Computed values

[rev-vdW-DF2] CH₂CN_ads on cobalt (0001): shortest bond from adsorbate C to surface Co = 2.00 Å, shortest bond from adsorbate N to surface Co = 1.94 Å, C-H bond length within the adsorbate = 1.09 Å, C-C bond length within the adsorbate = 1.42 Å, C-N bond length within the adsorbate = 1.30 Å
[transition-state theory with Eckart tunneling on PBE0-D3(BJ)//ωB97X-D3(BJ)] gas-phase silylation SiH2Cl2 + SiH2Cl2 → SiH2ClSiHCl2 + HCl (remark: not checked against measurements): log10 of the rate constant in cm³ molecule⁻¹ s⁻¹ (100 °C, high-pressure limit) = -44.5, log10 of the rate constant in cm³ molecule⁻¹ s⁻¹ (200 °C, high-pressure limit) = -38.1, log10 of the rate constant in cm³ molecule⁻¹ s⁻¹ (300 °C, high-pressure limit) = -33.9, log10 of the rate constant in cm³ molecule⁻¹ s⁻¹ (400 °C, high-pressure limit) = -30.9
[r2SCAN] α-quartz SiO2 [P3221], B on Si's site next to interstitial H, charge 0 (remark: such values missed their lab check): initial-state O 1s binding-energy shift from the perfect crystal (one atom 1.3 Å from the defect's centre) = 0.04 eV, initial-state O 1s binding-energy shift from the perfect crystal (one atom 1.5 Å from the defect's centre) = -0.03 eV, initial-state O 1s binding-energy shift from the perfect crystal (one atom 2.0 Å from the defect's centre) = -0.13 eV, initial-state O 1s binding-energy shift from the perfect crystal (one atom 2.2 Å from the defect's centre) = -0.16 eV, initial-state Si 2p binding-energy shift from the perfect crystal (one atom 2.7 Å from the defect's centre) = -0.11 eV, initial-state Si 2p binding-energy shift from the perfect crystal (one atom 2.8 Å from the defect's centre) = 0.01 eV
[LAK ΔSCF on r²SCAN geometries] amorphous-phase Ga₂O₃, O atom (neighbours Ga at 1.84 Å (which has 4 O), Ga at 1.84 Å (4 O), Ga at 2.00 Å (5 O)), sample 4, generated by quenching, no defect introduced (remark: not checked against measurements; a learned potential made the glass): core-level O 1s binding-energy shift (relative to its element's mean in the defect-free film) = 0.13 eV
[PBEsol ΔSCF on r²SCAN+rVV10 geometries] clean β-Si₃N₄(0001) surface, Cl atom (in BCl2; bonded to B) of reacted BCl3 (split into BCl2 (on N and Si) and Cl (on Si)), adsorbed at an areal density of 0.67/nm² (remark: not checked against measurements; the surface is metastable, as it has a lower form; other products may be lower): core-level Cl 2p3/2 binding-energy shift (relative to Cl bonded to B in gaseous BCl3) = -0.61 eV
[optB88-vdW//r²SCAN+rVV10] amorphous Ta₂O₅ film surface with an areal OH density of 4.7/nm², tricarbonyl(cycloheptatriene)molybdenum adsorbed, surface cell area 1.27 nm² (remark: not checked against measurements; one patch of a glass that a learned potential made; the slab has a lower form): molecular adsorption energy (negative if bound) = -1.55 eV
[rev-vdW-DF2] an adatom of Co on free-standing monolayer 2H-MoSe2 (remark: not checked against measurements): binding energy of the free neutral atom to the sheet (positive if bound) = 2.33 eV
[PBEsol] C [Fd-3m], interstitial Ge, in the lowest form on its migration path (remark: the same calculation in r2SCAN missed its lab check): lowest principal value of the elastic dipole (positive if it expands the crystal) (charge 0) = 40.9 eV, middle principal value of the elastic dipole (positive if it expands the crystal) (charge 0) = 46.9 eV, highest principal value of the elastic dipole (positive if it expands the crystal) (charge 0) = 89.5 eV